First-principles data

[r2SCAN+rVV10 with HSE06 band edges] cubic BaZrO₃(100)/cubic PbSe(100) stack (remark: this method missed its lab check): electron barrier from PbSe into BaZrO₃ = 1.94 eV
[r2SCAN+rVV10 with HSE06 band edges] Fddd Ag2SO4(001) on R-3 Ba2BiSbO6(10-11) (remark: this method missed its lab check): electron barrier from Ba₂BiSbO₆ into Ag₂SO₄ = -0.20 eV
[r2SCAN+rVV10 with HSE06 band edges] R-3m GeSb2Te4(0001) on P63/mmc WSe2(0001) (remark: this method missed its lab check): electron barrier from WSe₂ into GeSb₂Te₄ = -0.85 eV
[r2SCAN+rVV10 with HSE06 band edges] Pbca HfO2(010) on R-3m GeSb2Te4(0001) (remark: this method missed its lab check): electron barrier from GeSb₂Te₄ into HfO₂ = 2.33 eV
[r2SCAN+rVV10 with HSE06 band edges] orthorhombic LaScO₃(100)/tetragonal Pb₂ZrTiO₆(100) [perovskite (110)] stack (remark: this method missed its lab check): electron barrier from Pb₂ZrTiO₆ into LaScO₃ = 1.98 eV
[r2SCAN+rVV10 with HSE06 band edges] P63/mmc MoSe2(0001) on Cmcm TlI(010) (remark: this method missed its lab check): electron barrier from TlI into MoSe₂ = -0.80 eV
[r2SCAN+rVV10 with HSE06 band edges] orthorhombic SrV₂O₆(100)/rhombohedral GeSb₂Te₄(0001) stack (remark: this method missed its lab check): electron barrier from GeSb₂Te₄ into SrV₂O₆ = 0.16 eV
[r2SCAN+rVV10 with HSE06 band edges] cubic PbSe(110)/monoclinic InTaO₄(110) stack (remark: this method missed its lab check): electron barrier from InTaO₄ into PbSe = -1.83 eV